Computed values

Cs2PtC2 [P-3m1] by r2SCAN => bulk elastic modulus 37 GPa
YFe6Ga6 [Immm] by r2SCAN => bulk elastic modulus 127 GPa